{"compound": "CuPt-ordered InGaSb2", "space_group": "R3m", "system": "(11-20) face, slab thickness = 6.7 Å", "method": "PET-MAD-S 1.6 (machine-learned potential)", "surface energy [J/m2]": 0.5}
{"compound": "MgMnMo2N4", "space_group": "P-3m1", "system": "(11-20) face, slab thickness = 7.1 Å", "method": "DFT (PBEsol)", "surface energy [J/m2]": 2.9}
{"compound": "zinc-blende gallium nitride", "space_group": "F-43m", "system": "(110) face, slab thickness = 8.0 Å", "method": "Tersoff (force field)", "surface energy [J/m2]": 2.1}
{"compound": "TiTaNbC3", "space_group": "P3m1", "system": "(11-20) face, slab thickness = 9.3 Å", "method": "PET-MAD-S 1.6 (machine-learned potential)", "surface energy [J/m2]": 3.7}
{"compound": "ullmannite nickel antimony sulfide", "system": "(001) face, slab thickness = 8.8 Å", "method": "r2SCAN meta-GGA", "surface energy [J/m2]": 0.5}
{"compound": "Pb2SeTe", "space_group": "R-3m", "system": "(11-20) face, slab thickness = 6.6 Å", "method": "DFT (PBE)", "remark": "doubtful: it includes the strain energy of another functional's geometry", "surface energy [J/m2]": 0.4}
{"compound": "hcp cobalt", "space_group": "P63/mmc", "system": "(10-10) face, slab thickness = 12.8 Å", "measured": "Co (β (HCP), P63/mmc): mean surface energy 2.1 J/m²", "method": "RPBE", "remark": "doubtful: it includes the strain energy of another functional's geometry", "surface energy [J/m2]": 2.7}
{"compound": "ferroselite (iron diselenide)", "system": "(010) face, slab thickness = 14.5 Å", "method": "DFT (PBEsol)", "remark": "doubtful: it includes the strain energy of another functional's geometry", "surface energy [J/m2]": 1.2}
{"compound": "GeNiSi", "space_group": "F-43m", "system": "(110) face, slab thickness = 9.8 Å", "method": "DFT-LDA", "remark": "doubtful: it includes the strain energy of another functional's geometry", "surface energy [J/m2]": 1.3}
{"compound": "Cd2SeTe", "space_group": "P4/nmm", "system": "(100) face, slab thickness = 6.3 Å", "method": "DFT (PBEsol)", "surface energy [J/m2]": 0.5}
{"compound": "NaSnN", "space_group": "P63mc", "system": "(11-20) face, slab thickness = 8.3 Å", "method": "DFT (PBEsol)", "surface energy [J/m2]": 0.9}
{"compound": "vanadium dioxide(R)", "system": "(001) face, slab thickness = 4.3 Å", "method": "r2SCAN meta-GGA", "remark": "doubtful: it includes the strain energy of another functional's geometry", "surface energy [J/m2]": 1.8}
{"compound": "rock-salt yttrium monosulfide", "system": "(001) face, slab thickness = 16.6 Å", "method": "DFT (PBE)", "surface energy [J/m2]": 0.5}
{"compound": "TiNiSi4", "space_group": "P4/mmm", "system": "(101) face, slab thickness = 12.6 Å", "method": "MACE-MPA-0 (machine-learned potential)", "surface energy [J/m2]": 1.3}
{"compound": "Nb3Ga2", "space_group": "P4/mbm", "system": "(100) surface, 3.5 Å film", "method": "PET-OMat-S (machine-learned potential)", "surface energy [J/m2]": 2.3}
{"compound": "Pb3SSeTe", "space_group": "P3m1", "system": "(11-20) face, slab thickness = 8.9 Å", "method": "DFT (PBE)", "surface energy [J/m2]": 0.2}